Ga5Al3As8 [R3m, no. 160], R3m order with 25% unlike pairs by GFN1-xTB (tight binding) (remark: doubtful: it includes the strain energy of another functional's geometry) => energy relative to the R3m order with 38% unlike pairs 6.753 meV/atom
YScGaN3 [Imm2, no. 44] by HSE06 => theoretical band gap 2.01 eV